{"formula": "CrGeSe₃", "sg": "No. 148", "case": "at a temperature of 600 K", "xc": "r2SCAN+rVV10", "frequency below which phonons contribute 50% of κL [cm⁻¹]": 47, "frequency below which phonons contribute 90% of κL [cm⁻¹]": 80}
{"formula": "Ba₂VO₄", "sg": "No. 14", "xc": "r2SCAN+U", "volume magnetization μ0M [T]": 0.096}